Simulation summary

When Cs1 F2 Tl1 (space group C2/m, no. 12) is calculated with HSE06, the volume is 26.4 Å³/atom. When a (110)-oriented surface of Au3 Cu1 Pd2 Sn6 (space group C2/m, no. 12) (4.1 Å film) is calculated with vdW-DF-C09, the work function is 4.15 eV. When a (110)-oriented surface of O4 Ti1 Zr1 (space group I41md, no. 109) (7.1 Å film) is calculated with HSE06, the mean distance to the nearest neighbour is 1.902 Å, the distance between the film's outermost nuclei is 6.616 Å and the shortest distance between two atoms is 1.791 Å. When a 2D form of In1 Se2 (space group C2/m, no. 12) (2 layers) is calculated with SCAN, the electron affinity is 5.11 eV. When a (11-20)-oriented surface of Ag2 Ca1 Se2 (space group P-3m1, no. 164) (8.6 Å film) is calculated with mBEEF (remark: doubtful: it includes the strain energy of another functional's geometry), the surface energy is 0.46 J/m2. When substitutional P on the N site (P_N) in C3 Lu2 N6 (space group R32, no. 155) (1 in 24) is calculated with PBEsol, the substitution energy is 2.24 eV. When Cr2ZrS4 (space group C2/m) is calculated with PBEsol, the bulk modulus is 92 GPa. We ran LDA on a (10-11)-oriented surface of Ba1 Ga2 Ge2 (space group P-3m1, no. 164) (6.7 Å film) (remark: doubtful) and found that its work function is 3.30 eV. When a neutral missing Sc atom (V_Sc) in Ir1 Sc3 Te2 Y3 (space group P31m, no. 157) (27-atom cell) is calculated with r²SCAN, the largest shift of a host atom is 0.272 Å. When a (010)-oriented surface of Al3 Co1 Cu2 Hf2 Zr1 (space group Amm2, no. 38) (16.7 Å film) is calculated with HSE12s, the work function is 3.47 eV. When a neutral Rh vacancy in YRhZn4 (space group F-43m) (24-atom cell) is calculated with r²SCAN, the mean outward shift of the defect site's first shell of neighbours is 0.017 Å and the largest shift of a host atom is 0.074 Å. We ran r²SCAN on Mg2 Rh3 W1 (space group P4/mmm, no. 123) and found that its lattice constant a is 2.939 Å and its lattice constant c is 10.17 Å. When a film with its surfaces parallel to the (111) planes of Br6 K2 V1 (about 12 Å thick (on the ordered crystal's own axes), with Cs for the outermost K) is calculated with PBEsol, the density of states within about 0.2 eV of the Fermi level is 0.719 states/eV per atom, the spin polarisation near the Fermi level is 100 % and the largest spin moment on one atom is 1.056 μB. We ran r²SCAN on Be substituting for Si in Ta2Si (space group I4/mcm) (12.5% Be) and found that its density of states within about 0.4 eV of the Fermi level is 0.522 states/eV per atom. We ran vdW-DF on a (110)-oriented surface of Mo2 Ta3 W1 (space group P4/mmm, no. 123) (9.0 Å film) and found that its density of states within about 0.2 eV of the Fermi level is 0.860 states/eV per atom. We ran HISS on Sr substituting for Sc in La2ScAlO6 (space group P21/c) (1 in 4) and found that its calculated widest gap near the Fermi level is 6.190 eV, its calculated gap between filled and empty levels is 0.199 eV, its net spin moment of the cell is 1 μB and its largest spin moment on one atom is 0.314 μB.